Computed values

According to WC, InPtSn in P4/mmm has a near-Fermi-level density of states (DOS, window half-width ≈ 0.4 eV) of 0.334 states/eV per atom.